Computed values

SnSi2 [#12], constrained to the GeSi2 lattice by GGA-PBEsol => N(E) within ~0.2 eV of EF 0.042 states/eV per atom
InSnIBr2 [#12] by HSE => frequency of the highest optical mode at Γ in the computed cell 167.9 1/cm, mixing energy relative to InSnI3 and InSnBr3 in the C2/m structure -0.009 meV atom⁻¹
InAlPSb [P3m1] by PET-OMat-S (machine-learned potential) => second-order elastic constant C44 22.19 GPa, νH 0.276, calculated Vickers hardness (empirical relation) 4.125 GPa, aggregate compressional wave velocity VP 4.516 km s⁻¹, transverse sound velocity vt of the polycrystalline aggregate 2.511 km s⁻¹, Debye temperature ΘD from the average sound velocity 273.5 K
Mg2HfTiO6 [#146] by mTASK => hole effective mass (harmonic mean over directions) 4.710 mₑ
KLiCdO2 [#156] by MACE-MPA-0 (machine-learned potential) => GH 26.48 GPa, polycrystalline Young's modulus (Hill) 67.76 GPa, second-order elastic constant C11 81.42 GPa, second-order elastic constant C12 27.78 GPa, second-order elastic constant C13 35.88 GPa, second-order elastic constant C33 104.4 GPa
ZrVP [P-62m] by MACE-MPA-0 (machine-learned potential) => lowest zone-center optical phonon frequency (negative if imaginary) 154.8 1/cm
In2Al4P3As3 [P3m1], +2% biaxial strain in the (0001) plane, other dimensions held by r²SCAN => E_strained − E_unstrained 10.27 meV atom⁻¹, ⟨σ∥⟩ (tension positive) 3.364 GPa
LaMoNAs [#129], constrained to the LaRuNAs lattice by BEEF-vdW => N(E) within ~0.2 eV of EF 0.623 states/eV per atom